crystal & symmetry & method & ħω_p [eV] & rms band velocity at the Fermi level [×10⁵ m/s] & resistivity–mean free path product (ρλ) [×10⁻¹⁶ Ω m²] & ω$_p$,min [eV] & maximum plasma frequency [eV] & figure of merit ρλ along the optimal transport axis [×10⁻¹⁶ Ω m²] \\
\hline
EuNiGe$_2$ & Cmcm & r²SCAN & 2.93 & 3.14 & 19.4 & 2.44 & 3.25 & 15.4 \\
Y$_2$Ti$_4$Zn$_3$N$_3$ & C2/c & r²SCAN & 2.40 & 2.88 & 26.7 & 1.47 & 2.78 & 20.7 \\
RbCo$_2$Se$_3$ & Cmcm & r²SCAN & 0.66 & 1.77 & 211 & 0.25 & 1.08 & 82.8 \\
Sc$_4$InSbO & Cmcm & r²SCAN & 2.08 & 2.51 & 29.8 & 1.88 & 2.23 & 26.2 \\
LiSmCu$_2$P$_2$ & P$\bar{3}$m1 & r²SCAN & 2.08 & 6.40 & 75.1 & 1.97 & 2.28 & 66.5 \\
Sr$_3$Tl$_5$ & Cmcm & r²SCAN & 2.77 & 4.53 & 30.6 & 2.57 & 3.07 & 26.3 \\
La$_5$PdAg$_4$ & P4/mmm & r²SCAN & 4.49 & 4.87 & 12.7 & 4.17 & 4.65 & 11.6 \\
B82-Zr$_2$Al & - & r²SCAN & 3.91 & 3.83 & 12.7 & 3.47 & 4.68 & 9.44 \\
Hf$_9$Ni$_{11}$ & I4/m & r²SCAN & 2.47 & 2.69 & 22.9 & 2.45 & 2.51 & 22.6 \\
Zr$_2$Au & C2/m & r²SCAN & 3.24 & 3.37 & 16.7 & 2.93 & 3.58 & 13.5 \\
VRuRh & P6$_3$/mmc & r²SCAN & 4.03 & 3.63 & 13.8 & 3.67 & 4.66 & 11.2 \\
PtAlTe4 & C2/m & r2SCAN+rVV10 & 3.10 & 5.06 & 27.5 & 2.55 & 3.77 & 20.2 \\